First-principles data

H diffusion along the coincidence interface of Ru(0001) with O-terminated α-quartz SiO2(0001), matched at 13:4 surface cells, rotated by 13.9°, SiO2 strained by -0.9% and -0.9% by r2SCAN meta-GGA (remark: this method missed its lab check; an idealized interface; metastable, as the host can rebuild around the defect; some host atoms leave their sites in the lowest form) -> activation energy including any defect formation (along [2-1-10]) 1.63 eV, activation energy including any defect formation (along [01-10]) 1.63 eV, activation energy in the easiest direction minus the bulk's 1.11 eV, activation energy in the easiest direction minus the bulk's, plus the segregation energy -0.22 eV
CuI + TiCl₄ → CuCl + TiCl₃I (gas-phase ligand exchange) by PW6B95-D3(BJ)//ωB97X-D3(BJ) (remark: not checked against measurements) -> reaction enthalpy at 298 K 53.0 kJ/mol
the reaction SiBr* + H* → HBr* + Si* on Mo/Si-terminated tetragonal MoSi2(110) by RPBE//rev-vdW-DF2 (remark: not checked against measurements) -> reaction energy (each species adsorbed separately) 0.76 eV
4H-silicon carbide, Zn dopant on a C site (ZnC), 4H polytype, hexagonal (h) C site, charge +1, 3 unpaired electrons by PBEsol (partly with r²SCAN force constants) + T-matrix (remark: not checked against measurements; the defect's scattering is probably a little low; a charged defect's resonance can depend on the cell's size; leaves out scattering by the defect's spin or reorientation; from a small supercell, whose images affect the defect strongly) -> lowest resonant phonon-scattering frequency (sharp or broad, from the scattering phase shifts) 3.8 THz
P on Mo at the coincident-site interface of tetragonal MoSi₂ (110) and β Si₃N₄ (0001), one solute atom per 0.53 nm², matched at 3:1 surface cells, rotated by 29.9°, Si3N4 strained by 3.1% and 2.8% by RPBE (remark: the same calculation in r2SCAN missed its lab check; an idealized interface, with no sites tried inside the Si3N4; the fracture surfaces are metastable) -> Rice-Wang change in the work of separation per solute atom (negative if embrittling) (solute on the MoSi2 fracture surface) -0.01 eV
the gas-phase protolysis Ti(NH2)Cl3 + NH3 → Ti(NH2)2Cl2 + HCl by PW6B95-D3(BJ)//ωB97X-D3(BJ) (remark: the same calculation in ωB97M-V missed its lab check on activation energies; the saddle lies below the separated products) -> activation enthalpy at 298 K (from separated reactants, singlet path) 61.0 kJ/mol
In on Al's site near the interface of Al2O3 on As-terminated In0.5Ga0.5As(001), 5.1 Å into the amorphous Al2O3 from interface 1, the upper As-terminated (001) face of In0.5Ga0.5As against Al2O3, at a site bonded to 5 O by TASK (remark: one site in one model; includes a wider rearrangement of the stack; not converged with the cell's size; the same calculation in HSE06 missed its lab check) -> effective correlation energy U (charge -1) -1.27 eV
uncovered (100) face of Si₀.₅Ge₀.₅, reconstructed into asymmetric dimers with primitive (2×2) periodicity, C atom (bonded to 3 H and N; one of 8 alike) of intact adsorbed Hf(NMe2)4, coverage 0.82 per nm² by PBEsol ΔSCF on r²SCAN+rVV10 geometries (remark: not checked against measurements; one random arrangement of the alloy; a bond of the surface opens) -> core-level C 1s binding-energy shift (relative to C bonded to 3 H and N in gaseous Hf(NMe2)4, a mean over 8 such atoms) -0.09 eV
Si(111), with one H on each top Si atom, etch step (*Si)GeH2(OH) + HF(g) + H2O(g) → *SiH + GeH2F(OH)(g) + H2O(g) (HF breaking the last Ge-Si back bond, with H2O as the proton's relay), 1.15 nm² cell by HSE06-D3(BJ)//r²SCAN+rVV10 with a ωB97M-V cluster correction (remark: not checked against measurements; the reference surface relaxed to a lower form) -> co-adsorption energy of both molecules before reaction (negative if bound) -0.90 eV, reaction energy (from the separated reactants to the separated products) -0.21 eV, reaction energy (from the separated reactants to the adsorbed products, before desorption) -0.74 eV, desorption energy of both gaseous products 0.53 eV
diffusion of chlorine along the Σ3 (112)[11̄0] symmetrical tilt grain boundary in face-centered cubic copper by r2SCAN meta-GGA (remark: this method missed its lab check) -> energy of the substitutional Cl above the most stable state of Cl there 0.00 eV, energy of the pair of substitutional Cl and a vacancy on Cu sites above the most stable state of Cl there 0.23 eV, energy of the Cl interstitial or interstitialcy above the most stable state of Cl there 0.67 eV
amorphous In-Ga-Zn oxide (In:Ga:Zn = 5:1:6), Zn atom (bonded to 5 O; 3.16 Å from the defect) at an O vacancy holding one H (charge -1; as H on metal; the missing O was bonded to 2 In and 1 Ga; nearest metals Ga at 1.6 Å, In at 1.7 Å, In at 2.4 Å, Zn at 3.3 Å and Zn at 3.7 Å) by LAK on r²SCAN geometries (remark: such values missed their lab check; a learned potential made the glass; it may ionize in a larger cell; metals trap two of the electrons, and in HSE06 such forms are almost never as stable as charge +1) -> quadrupole coupling C_Q of ⁶⁷Zn -26.3 MHz
hafnium carbide [Fm3̄m], Au diffusion via vacancies, on C's site, paired with a vacancy of C by PBEsol on r²SCAN geometries (remark: not checked against measurements; activation energies built on it missed their lab check) -> migration barrier (in all three dimensions) 3.79 eV, top of the highest hop in which the guest moves (above the lowest guest-vacancy pair) 2.48 eV
free-standing HfO₂ slab (parent phase: tetragonal P42/nmc, orientation: (101), cation layers: 5), indexed on a 3.6 × 3.6 × 5.2 Å cell, with 1 HCl taken up on each face per 45 Å² cell by r²SCAN+rVV10 (remark: not checked against measurements; the bare film is only metastable) -> energy change from the bare film (per HCl taken up, negative if favorable) -2.195 eV
fragmentation of surface-bound Al(CH₃)₃ into Al(CH₃)₂ and CH₃ adsorbates on Al-terminated Al₃Ta(110) after preadsorption of 17.9 × 10¹⁴ Ta atoms/cm², 1.4 nm² cell by r²SCAN+rVV10//rev-vdW-DF2 (remark: the same calculation in rev-vdW-DF2 missed its lab check on clean surfaces' barriers; no saddle, as the path falls straight to the products) -> energy of the proposed path's top above the separately adsorbed products 1.31 eV, energy of the proposed path's top relative to the gas-phase reactant -3.48 eV
bare Ta(110), ordered monolayer of the phosphonic acid C12H24F3O3P (R-PO(OH)2 → RPO3H* + ½ H2, R = 12,12,12-trifluorododecyl), 3.26 molecules per nm², 1 per cell by rev-vdW-DF2 (remark: this kind of calculation missed its lab check; such changes were mostly too negative) -> change in work function on coating -1.84 eV
In-Ga-Zn oxide (amorphous, 2:1:3 metal atomic ratio), In atom (bonded to 5 O; 2.96 Å from the defect) at an O vacancy with one H 3.7 Å away (charge +1; as H on metal; the missing O was bonded to 3 In and 2 Zn; the metals nearest to the vacant site are Zn at 2.2 Å, In at 2.2 Å, In at 2.3 Å, In at 2.5 Å and Zn at 2.5 Å) by r2SCAN meta-GGA (remark: not checked against measurements; a learned potential made the glass; without the cell's charged background, about 0.2 eV higher per unit of positive charge; with the core hole its sign may differ) -> initial-state In 1s binding-energy shift (relative to its element's mean in the defect-free film) 0.17 eV, initial-state In 1s binding-energy shift (relative to the same atom without the defect) -0.05 eV
clean (100) facet of the cubic polymorph of TaN (distorted structure), F atom (bonded to W, and to Ta of the surface; F-W 2.02 Å, F-surface Ta 2.33 Å) of intact adsorbed WF6, coverage 0.65 per nm² by RPBE ΔSCF on r²SCAN+rVV10 geometries (remark: not checked against measurements; the thin slab distorts; the surface is metastable, as it has a lower form; a lower magnetic state wasn't used; the slab is probably too thin, so it may be 0.4 eV off; a bond of the surface opens) -> core-level F 1s binding-energy shift (relative to F bonded to W in gaseous WF6, after adding the adsorbate-free surface's work function) -5.63 eV
the gas-phase dissociative ionization e⁻ + HfCp(OH)2 → Hf(OH)2⁺ + Cp + 2 e⁻ by CCSD(T)//ωB97X-D3(BJ) (remark: not checked against measurements) -> thermochemical threshold energy at 0 K 10.85 eV
substitutional Hf on the Si site near the interface of orthorhombic Hf₀.₅Zr₀.₅O₂(100) on amorphous SiO₂, 1.2 Å into the amorphous SiO2 from interface 2, at a site bonded to 4 O by HISS (remark: one site in one model; shallow levels aren't counted; its rebonding leaves an atom further out short of a bond) -> stable charge with the Fermi level at the VBM of orthorhombic Hf0.5Zr0.5O2 2 e, stable charge with the Fermi level at the CBM of orthorhombic Hf0.5Zr0.5O2 0.00 e
interstitial hydrogen near the interfaces of SiO₂ with the two polar faces of Al₀.₂₅Ga₀.₇₅N, 1.0 Å into the amorphous SiO2 from interface 1, the metal face, (0001), of Al0.25Ga0.75N against SiO2, bonded to 1 O at charge +1, bonded to 1 Ga at charge -1, Fermi level at the VBM of Al0.25Ga0.75N, against H2 molecules by r2SCAN meta-GGA (remark: one site in one model; not checked against measurements) -> formation energy (charge +1) -2.24 eV, formation energy (charge -1) 2.10 eV
protolysis reaction Ti(CH₃)Cl₃(g) + HN(CH₃)₂(g) → Ti(N(CH₃)₂)Cl₃(g) + CH₄(g) by CCSD(T)//ωB97X-D3(BJ) (remark: the same calculation in ωB97M-V missed its lab check on activation energies; its basis overbinds saddles with such heavy atoms, so the barrier is probably too low) -> activation enthalpy at 298 K (from separated reactants, singlet path) 47.5 kJ/mol
nickel monosilicide [Pnma], Rh interstitial migration, axes b < a < c by RPBE on r²SCAN geometries (remark: not checked against measurements) -> migration barrier (along [010]) 2.56 eV, migration barrier (within the (001) plane) 2.94 eV, upper bound on the migration barrier (in all three dimensions) 2.94 eV, solution energy at the highest saddle (against bulk Rh) 2.59 eV, energy of the true interstitial above the lowest form, where it takes a host atom's site 1.49 eV, migration barrier as a true interstitial, never resting on a host atom's site 1.47 eV
reaction RhCp(CO)2* → Rh(cyclo[CCHCHCHCH])(CO)2* + H* on Rh(100) by harmonic transition-state theory on r²SCAN+rVV10//rev-vdW-DF2 (remark: the same calculation in rev-vdW-DF2 missed its lab check on barriers) -> log10 of the reaction probability per collision from the gas (300 °C) 0.0
HCOOH* → HCO* + OH* on C₆H₆-precovered Mo(321) (1.2 C₆H₆/nm²), 1.67 nm² cell by harmonic transition-state theory on rev-vdW-DF2 (remark: this method missed its lab check on clean surfaces' barriers) -> log10 of the forward rate constant in s⁻¹ (200 °C) 10.7, log10 of the forward rate constant in s⁻¹ (300 °C) 11.1, log10 of the forward rate constant in s⁻¹ (400 °C) 11.4, log10 of the backward rate constant in s⁻¹ (300 °C, per site at unit coverages) -4.4